Calculated properties

| Compound | Symmetry | Method | Result |
|---|---|---|---|
| Mg4PtGa3 | Pmm2 | DFT-r2SCAN | mean Bader basin volume (Mg) 6.7 Å³; mean Bader basin volume (Pt) 33.8 Å³; mean Bader basin volume (Ga) 28.8 Å³ |
| Rb5GaAs2 | R-3m | r2SCAN+rVV10 | mean Bader basin volume (Rb) 61.1 Å³; mean Bader basin volume (Ga) 31.0 Å³; mean Bader basin volume (As) 60.1 Å³ |
| Mg6Ga5N | R-3c | DFT-r2SCAN | mean Bader basin volume (Mg) 6.7 Å³; mean Bader basin volume (Ga) 30.6 Å³; mean Bader basin volume (N) 22.0 Å³ |
| LaPdZn2In | Imm2 | DFT-r2SCAN | mean Bader basin volume (La) 23.1 Å³; mean Bader basin volume (Pd) 23.5 Å³; mean Bader basin volume (Zn) 18.3 Å³; mean Bader basin volume (In) 22.3 Å³ |
| Y3AsTe2 | C2/m | r2SCAN+rVV10 | mean Bader basin volume (Y) 16.7 Å³; mean Bader basin volume (As) 34.4 Å³; mean Bader basin volume (Te) 40.2 Å³ |
| La3Ni2Cu4 | C2/m | DFT-r2SCAN | mean Bader basin volume (La) 22.4 Å³; mean Bader basin volume (Ni) 19.2 Å³; mean Bader basin volume (Cu) 18.8 Å³ |
| Au2PdAl | P4/mmm | DFT-r2SCAN | mean Bader basin volume (Au) 19.5 Å³; mean Bader basin volume (Pd) 16.7 Å³; mean Bader basin volume (Al) 7.9 Å³ |
| C12H14ClNO2S | P-1 | r2SCAN+rVV10 | mean Bader basin volume (C) 9.4 Å³; mean Bader basin volume (H) 6.6 Å³; mean Bader basin volume (O) 15.1 Å³; mean Bader basin volume (N) 14.7 Å³; mean Bader basin volume (S) 23.3 Å³; mean Bader basin volume (Cl) 29.7 Å³ |
| NiGe2 | Fm-3m | DFT-r2SCAN | mean Bader basin volume (Ni) 12.7 Å³; mean Bader basin volume (Ge) 16.6 Å³ |
| SrLaZn2 | P4/mmm | DFT-r2SCAN | mean Bader basin volume (Sr) 20.7 Å³; mean Bader basin volume (La) 27.1 Å³; mean Bader basin volume (Zn) 31.4 Å³ |
| YCu3Zn2 | P6/mmm | DFT-r2SCAN | mean Bader basin volume (Y) 15.9 Å³; mean Bader basin volume (Cu) 15.7 Å³; mean Bader basin volume (Zn) 14.5 Å³ |
| C10H11Br3N4NiO | P-1 | r2SCAN+rVV10 | mean Bader basin volume (Ni) 9.6 Å³; mean Bader basin volume (C) 9.9 Å³; mean Bader basin volume (O) 16.6 Å³; mean Bader basin volume (N) 13.2 Å³; mean Bader basin volume (H) 5.6 Å³; mean Bader basin volume (Br) 38.4 Å³ |
| fluorite-type PtSn2 | Fm-3m | DFT-r2SCAN | mean Bader basin volume (Pt) 24.8 Å³; mean Bader basin volume (Sn) 21.6 Å³ |
| Sr2Mo2N5 | Pmm2 | DFT-r2SCAN | mean Bader basin volume (Sr) 17.0 Å³; mean Bader basin volume (Mo) 12.9 Å³; mean Bader basin volume (N) 15.8 Å³ |
| Cu2TiS4 | Imma | DFT-r2SCAN | mean Bader basin volume (Cu) 12.3 Å³; mean Bader basin volume (Ti) 8.8 Å³; mean Bader basin volume (S) 22.8 Å³ |
| ReTeSCl4 | I-4 | r2SCAN+rVV10 | mean Bader basin volume (Re) 13.2 Å³; mean Bader basin volume (Te) 24.5 Å³; mean Bader basin volume (S) 21.7 Å³; mean Bader basin volume (Cl) 30.9 Å³ |
| PbSiO3 | P2/c | DFT-r2SCAN | mean Bader basin volume (Pb) 24.0 Å³; mean Bader basin volume (Si) 2.8 Å³; mean Bader basin volume (O) 15.9 Å³ |
| La2Ni3Si2 | C2/m | DFT-r2SCAN | mean Bader basin volume (La) 22.7 Å³; mean Bader basin volume (Ni) 15.5 Å³; mean Bader basin volume (Si) 16.5 Å³ |
| Tl2PbHgI6 | P1 | r2SCAN+rVV10 | mean Bader basin volume (Tl) 35.6 Å³; mean Bader basin volume (Pb) 27.3 Å³; mean Bader basin volume (Hg) 25.8 Å³; mean Bader basin volume (I) 49.4 Å³ |
| RbYS4 | P4/nbm | DFT-r2SCAN | mean Bader basin volume (Rb) 28.3 Å³; mean Bader basin volume (Y) 14.3 Å³; mean Bader basin volume (S) 25.8 Å³ |
| SnGe2F6 | C2/c | r2SCAN+rVV10 | mean Bader basin volume (Sn) 20.5 Å³; mean Bader basin volume (Ge) 18.8 Å³; mean Bader basin volume (F) 14.2 Å³ |
| Ca2CoH5 | I4mm | DFT-r2SCAN | mean Bader basin volume (Ca) 13.5 Å³; mean Bader basin volume (Co) 16.7 Å³; mean Bader basin volume (H) 8.4 Å³ |
| CsNaYCl5 | C2/c | r2SCAN+rVV10 | mean Bader basin volume (Cs) 39.0 Å³; mean Bader basin volume (Na) 10.4 Å³; mean Bader basin volume (Y) 13.9 Å³; mean Bader basin volume (Cl) 36.8 Å³ |
| AsSe5 | Cm | r2SCAN+rVV10 | mean Bader basin volume (As) 18.0 Å³; mean Bader basin volume (Se) 25.8 Å³ |